DFT results

[r²SCAN] Si at the Σ11 (113)[1-10] symmetric tilt grain boundary in fcc Al, substituting for Al 1.3 Å from the boundary plane, one solute atom per 0.93 nm² (remark: this method missed its lab check): energy change on moving the solute from a substitutional site in bulk Al to the segregation site = -0.16 eV